Simulation summary

r2SCAN gives an O atom (bonded to 3 In and 1 Ga at 2.07 to 2.27 Å) in amorphous oxide with a metal composition of In:Ga:Zn = 3:2:1 (defect-free, quenched sample 7) (remark: such values missed their lab check; a learned potential made the glass) a ¹⁷O QCC (C_Q) of 2.70 MHz and a quadrupolar asymmetry parameter η$_{Q}$ of 0.55.
rev-vdW-DF2 gives the surface dissociation step Ru(C$_{2}$H$_{5}$)F$_{4}$* + * → Ru(C$_{2}$H$_{4}$)F$_{4}$* + H* on Al/Ru-terminated RuAl(110) a transition-state C–H bond length for the bond being broken of 1.77 Å, a magnitude of the TS imaginary frequency with the slab atoms held fixed of 418 1/cm, a Bader charge on the adsorbate in the transition state (net) of -2.26 e and a zero-point energy correction to the forward activation energy of -0.18 eV.
r²SCAN+rVV10 predicts that the reaction InCH3(g) + NH2* → NH(InH(CH3))* (insertion in a surface bond) at a surface Al atom on H-terminated AlN(0001) apart from the reaction site (H on three top atoms in four, a neighbouring Al bears H, 1.00 nm² cell) (remark: the surface rearranged as it relaxed) has an In–N distance for the bond formed in the reaction, in the product of 2.01 Å and an In–H distance for the bond formed in the reaction, in the product of 2.02 Å.
r²SCAN+rVV10//rev-vdW-DF2 gives the reaction Zr(MeCp)* → Zr(cyclo[C(CH3)CHCCHCH])* + H* on Al-terminated D023-ZrAl3(110) (remark: this method puts whole depositions too far uphill) a reaction energy for separately adsorbed reactants and products of 0.61 eV.
r²SCAN+rVV10 gives the band of the antisymmetric C-H stretch of CH3 bonded to Si (6 modes per cell) at the reacting site before the step O-SiMe3* + AlMe3 → O-AlMe2* + SiMe4 (earlier: SiMe3(NMe2) binds at O-H and loses NMe2 as HNMe2) on α-cristobalite SiO2(101) with 4.9 single silanols per nm² (1.6 nm² cell) a mean length of the bonds involved in the stretch of 1.095 Å and a bond-parallel Cartesian force constant k$_{∥}$ between the two bonded atoms of 30.0 eV/Å².
HSE06 predicts that an Al–La defect pair ($\mathrm{Al_{Zr}}$–$\mathrm{La_{Zr}}$) in monoclinic zirconium dioxide (space group P2$_{1}$/c, No. 14) (charge -1, spin 1/2, about C1 symmetry, nucleus: O with 3 Zr at 2.05 to 2.14 Å, 4.8 Å from the atom with the most spin) (remark: this charge is never the stable one) has an integrated p spin density inside the atomic PAW sphere of 0.014 electrons.
harmonic transition-state theory on r²SCAN+rVV10//rev-vdW-DF2 gives the reaction Ti(CH3)Cp2* → TiCp2* + CH3* on Si/Ti-terminated C54-TiSi2(131) (axes a < b < c) (remark: the same calculation in rev-vdW-DF2 missed its lab check on barriers; an adsorbate's ring lies on the surface, and has nearly left its metal) a log10 of the forward rate constant in s⁻¹ at 200 °C of 6.9, a log10 of the forward rate constant in s⁻¹ at 300 °C of 8.0, a log10 of the forward rate constant in s⁻¹ at 400 °C of 8.8 and a log₁₀(k_−1/s⁻¹), reverse step, per site with θ = 1 for each reacting adsorbate, T = 300 °C of 1.6.
r²SCAN on HSE06 geometries predicts that a S–vacancy defect pair ($\mathrm{S_{C}}$–$\mathrm{v_{Si}}$) in 4H-silicon carbide (4H polytype, charge 0, spin 1, on the hexagonal site of C and the hexagonal site of Si, about Cs symmetry, nucleus: Si with 4 C at 1.83 to 1.91 Å, 1.83 Å from the atom with the most spin, mean of 2 alike, the higher in isotropic coupling's size of 2 such) (remark: the isotropic part lacks core polarization) has a Fermi-contact hyperfine coupling a for silicon-29 of 13.0 MHz and an axial component b of the ²⁹Si hyperfine tensor (A∥ = a + 2b) of -0.45 MHz.
transition-state theory on r²SCAN+rVV10 predicts that the reaction Si-O + H2 → Si-H + H-O of one molecule with one Si-O bond in vitreous Al$_{2}$SiO$_{5}$ (at one 1.64 Å bond picked as typical, with the attacked Si bonded to 4 O, and the leaving O to 1 Si and 2 Al at angles of 128° and 132° to the bond) (remark: not checked against measurements; a learned potential made the glass; other bonds change too; no tunnelling or back reaction) has a log10 of the pre-exponential factor in s⁻¹ at 25 °C, including the zero-point contribution of 11.8, a log10 of the pre-exponential factor in s⁻¹ at 400 °C, including the zero-point contribution of 11.9 and a log10 of the pre-exponential factor in s⁻¹ at 900 °C, including the zero-point contribution of 11.8.
r2SCAN predicts that an As vacancy with added F near the Al$_{2}$O$_{3}$/Ga-terminated GaAs(001) interface (1.7 Å into the GaAs from interface 1, the upper cation-terminated (001) face of GaAs against Al2O3) (remark: one site in one model; the defect moves or rebonds away from this site; includes a wider rearrangement of the stack; a lower state of another sort isn't counted; its depth differs with its charge; not checked against measurements) has a F BE w.r.t. isolated atom (Fermi level at GaAs VB maximum, positive = bound) of 4.82 eV and a F binding energy relative to the gas-phase atom (positive when bound, E$_{F}$ midway between the VBM and CBM of GaAs) of 5.24 eV.
PBEsol (partly with r²SCAN force constants) + T-matrix predicts that an As atom occupying a N lattice site in wurtzite indium(III) nitride (neutral) (remark: not checked against measurements; the host's gap nearly or wholly closes in this functional) has a lowest phonon resonance frequency (sharp or broad resonance) in the scattering phase shifts of 1.9 THz.
HSE06-D3(BJ)//r²SCAN+rVV10 gives the etch step (*NH)2(*O)Si(OH) + HF(g) → (*NH)2SiF(OH) + *OH (HF breaking the Si-O back bond) on amorphous Si2N2O with 1.7 NH2, 3.4 OH and 3.4 NH per nm² (at the Si that starts bonded to O at 1.62, O at 1.66, N at 1.70 and N at 1.73 Å, whose 1.66 Å bond breaks, 1.18 nm² cell) (remark: its edge-sharing tetrahedra may be unusually reactive; one patch of a glass that a learned potential made; one site of one small amorphous model; the product has a lower form; the surface is metastable, as it has a lower form) a computed E$_{g}$ of the thin slab with adsorbed products, surface states included of 5.20 eV.
HSE06-D3(BJ)//r²SCAN+rVV10 gives the reaction La(C2H5)2* + Cl* + C2H6(g) → La(C2H5)3* + HCl(g) at a top La atom (originally bonded to 8 Cl) on LaCl3(10-10) (1.96 nm² cell) (remark: not checked against measurements) a ΔE$_{rxn}$ for the ligand-uptake step of 3.30 eV.
r²SCAN ΔSCF on r²SCAN+rVV10 geometries gives a Cl atom (bonded to W, and to Rh of the surface; one of 2 alike) of intact adsorbed WCl5 on clean Rh(111) (coverage 1.01 per nm²) (remark: its lab check passed, but had no case like this; includes a rearrangement of the slab; may be in another magnetic state; at best metastable, as a reacted form is lower) a Cl 2p3/2 core-level binding energy relative to E$_{F}$ (calibrated against one experimental peak) of 198.40 eV.
HSE06 (partly with r²SCAN force constants) + T-matrix gives a substitutional F dopant in diamond cubic silicon (space group Fd$\bar{3}$m, No. 227) (charge +1, F relaxed off the site) (remark: not checked against measurements; from a small supercell, whose images affect the defect strongly; rough, as an atom is too loosely held to be harmonic; rough, as it relaxed to another structure than r2SCAN's; that move may be an artifact of one k-point; rough, as its distortion may be an artifact of one k-point) a lowest phonon resonance frequency (sharp or broad resonance) in the scattering phase shifts of 1.2 THz.
rev-vdW-DF2 with spin-orbit coupling gives a SnSSe/PtSe$_{2}$ van der Waals bilayer in AbC BcA stacking, upper SnSSe layer with S facing PtSe$_{2}$, Se facing vacuum and Sn in between (sites lettered from the bottom, anions in capitals, strained to a common lattice) (remark: not checked against measurements) a VBM relative to the vacuum level above (at 0.31 of the way from Γ to K) of -5.443 eV, a VBM weight on layer 1 from the bottom of 86 %, a VBM weight on layer 2 from the bottom of 14 %, an energy of the conduction band bottom at M with the top-side vacuum level set to zero of -5.289 eV, a wavefunction weight on layer 1 from the bottom at the conduction band edge E$_{c}$ of 4 % and a wavefunction weight on layer 2 from the bottom at the conduction band edge E$_{c}$ of 96 %.